Computed values

| Compound | System | Functional | Remark | Change in adsorption energy from the clean surface (positive if weaker) [eV] |
|---|---|---|---|---|
| HI adsorbed on Cl-precovered Rh(111) with 6.0 Cl atoms per nm² | in-plane cell area 1.01 nm² | r2SCAN+rVV10//rev-vdW-DF2 | the same calculation in rev-vdW-DF2 missed its lab check on clean surfaces; an adsorbed state may be short-lived; the slab's lower magnetic state isn't used | -0.05 |
| COOH adsorbed on Mo(110) precovered with 2.3 acac per nm² | 1.75 nm² cell, acac: acetylacetonate | RPBE//rev-vdW-DF2 | the same calculation in rev-vdW-DF2 missed its lab check on clean surfaces; the layer has a lower arrangement that the search missed; the clean surface's cell may differ in width | 0.60 |
| HCOO adsorbed on Ru(0001) precovered with 1.9 (MeCp) per nm² | 1.59 nm² cell | optB88-vdW//rev-vdW-DF2 | the same calculation in rev-vdW-DF2 missed its lab check on clean surfaces; the clean surface's cell may differ in width | -0.27 |
| N₂O on Ir(111) with 1.9 hfac nm⁻² preadsorbed | 1.61 nm² cell, hfac: hexafluoroacetylacetonate | RPBE//rev-vdW-DF2 | the same calculation in rev-vdW-DF2 missed its lab check on clean surfaces; the clean surface's cell may differ in width | 0.67 |